Crystal; System; Method; Remark; Si-29 contact hyperfine constant [MHz]; ²⁹Si dipolar hyperfine coupling T (A∥ = a_iso + 2T) [MHz]
silicon; zinc–oxygen complex (Zn_Si–O_i), charge -1, spin 1/2, about Cs symmetry, nucleus: Si with 4 Si at 2.35 to 2.36 Å, 7.27 Å from the atom with the most spin; HSE06; the isotropic part lacks core polarization; -34.4; -3.66